First-principles data

LiNi2O4 (Imma), temperature: 300, mass of: Li, mass: 23.0
functional: Boltzmann equation in r2SCAN+U, with Li's mass set to 23
remark: without scattering by spins
lattice thermal conductivity along the b axis at 300 K (BTE, r2SCAN+U) with the atomic mass of one element modified: 28.08 W/(m K)
κ_ph ∥ c (300 K, phonon BTE, r2SCAN+U, mass of one atomic species changed): 22.30 W/(m K)

LiNiSbO4 (Imma), temperature: 300, grain: 20, mass of: Li, mass: 1.0
functional: Boltzmann equation in r2SCAN+U, with Li's mass set to 1
remark: without scattering by spins
lattice thermal conductivity along the b axis at 300 K (BTE, r2SCAN+U) with the atomic mass of one element modified: 28.48 W/(m K)
κ_ph ∥ c (300 K, phonon BTE, r2SCAN+U, mass of one atomic species changed): 17.05 W/(m K)
orientation-averaged lattice thermal conductivity κ_lat with boundary scattering in 20 nm grains and a modified mass for one element (r²SCAN+U, BTE, T = 300 K): 5.02 W/(m K)

MgNi4O8 (R-3m, #166), temperature: 300, mass of: Mg, mass: 58.7
functional: Boltzmann equation in r2SCAN+U, with Mg's mass set to 58.7
remark: without scattering by spins
lattice thermal conductivity along the b axis at 300 K (BTE, r2SCAN+U) with the atomic mass of one element modified: 32.00 W/(m K)
κ_ph ∥ c (300 K, phonon BTE, r2SCAN+U, mass of one atomic species changed): 8.86 W/(m K)

Cr2UO6 (P-31m), temperature: 300, grain: 20, mass of: U, mass: 58.7
functional: Boltzmann equation in r2SCAN+U, with U's mass set to 58.7
remark: without scattering by spins
lattice thermal conductivity along the b axis at 300 K (BTE, r2SCAN+U) with the atomic mass of one element modified: 31.41 W/(m K)
κ_ph ∥ c (300 K, phonon BTE, r2SCAN+U, mass of one atomic species changed): 30.07 W/(m K)
orientation-averaged lattice thermal conductivity κ_lat with boundary scattering in 20 nm grains and a modified mass for one element (r²SCAN+U, BTE, T = 300 K): 10.55 W/(m K)

Ca3Cu2O5 (Immm, #71), temperature: 300, mass of: Ca, mass: 87.6
functional: Boltzmann equation in r2SCAN+U, with Ca's mass set to 87.6
remark: without scattering by spins
lattice thermal conductivity along the b axis at 300 K (BTE, r2SCAN+U) with the atomic mass of one element modified: 6.70 W/(m K)
κ_ph ∥ c (300 K, phonon BTE, r2SCAN+U, mass of one atomic species changed): 5.03 W/(m K)

AlMoO3 (P2_1/m, #11), temperature: 300, mass of: Mo, mass: 27.0
functional: Boltzmann equation in r2SCAN+U, with Mo's mass set to 27
remark: without scattering by spins
lattice thermal conductivity along the b axis at 300 K (BTE, r2SCAN+U) with the atomic mass of one element modified: 56.77 W/(m K)
κ_ph ∥ c (300 K, phonon BTE, r2SCAN+U, mass of one atomic species changed): 20.41 W/(m K)

MgMo2O4 (Fd-3m), temperature: 300, mass of: Mg, mass: 40.1
functional: Boltzmann equation in r2SCAN+U, with Mg's mass set to 40.1
remark: without scattering by spins
lattice thermal conductivity along the b axis at 300 K (BTE, r2SCAN+U) with the atomic mass of one element modified: 31.47 W/(m K)
κ_ph ∥ c (300 K, phonon BTE, r2SCAN+U, mass of one atomic species changed): 31.47 W/(m K)

Ag2MnNiO4 (P2/m, #10), temperature: 300, mass of: Ag, mass: 27.0
functional: Boltzmann equation in r2SCAN+U, with Ag's mass set to 27
remark: without scattering by spins
lattice thermal conductivity along the b axis at 300 K (BTE, r2SCAN+U) with the atomic mass of one element modified: 31.73 W/(m K)
κ_ph ∥ c (300 K, phonon BTE, r2SCAN+U, mass of one atomic species changed): 35.22 W/(m K)

Cr2O6Te (P4_2/mnm, #136), temperature: 300, mass of: Te, mass: 52.0
functional: Boltzmann equation in r2SCAN+U, with Te's mass set to 52
remark: without scattering by spins
lattice thermal conductivity along the b axis at 300 K (BTE, r2SCAN+U) with the atomic mass of one element modified: 44.23 W/(m K)
κ_ph ∥ c (300 K, phonon BTE, r2SCAN+U, mass of one atomic species changed): 64.24 W/(m K)

F6Mg2Mn (P4_2/mnm, #136), temperature: 300, mass of: Mn, mass: 24.3
functional: Boltzmann equation in r2SCAN+U, with Mn's mass set to 24.3
remark: without scattering by spins
lattice thermal conductivity along the b axis at 300 K (BTE, r2SCAN+U) with the atomic mass of one element modified: 10.10 W/(m K)
κ_ph ∥ c (300 K, phonon BTE, r2SCAN+U, mass of one atomic species changed): 13.91 W/(m K)

Mg4O5V (C2/m, #12), temperature: 300, mass of: V, mass: 24.3
functional: Boltzmann equation in r2SCAN+U, with V's mass set to 24.3
remark: without scattering by spins
lattice thermal conductivity along the b axis at 300 K (BTE, r2SCAN+U) with the atomic mass of one element modified: 39.78 W/(m K)
κ_ph ∥ c (300 K, phonon BTE, r2SCAN+U, mass of one atomic species changed): 32.47 W/(m K)

KNiAsO4 (R-3), temperature: 300, mass of: K, mass: 137.3
functional: Boltzmann equation in r2SCAN+U, with K's mass set to 137.3
remark: without scattering by spins
lattice thermal conductivity along the b axis at 300 K (BTE, r2SCAN+U) with the atomic mass of one element modified: 3.22 W/(m K)
κ_ph ∥ c (300 K, phonon BTE, r2SCAN+U, mass of one atomic species changed): 2.18 W/(m K)